compound & symmetry & case & method & remark & Bader charge of the Rh atom (defect charge 0) [e] \\
\hline
cubic Cu₂O & Pn-3m, no. 224 & Rh substitutional on Cu (Rh_Cu) & r²SCAN & this charge state isn't settled & 0.17 \\
zincblende InSb & F-43m, no. 216 & Rh substitutional on In (Rh_In) & r2SCAN+rVV10 & - & -0.46 \\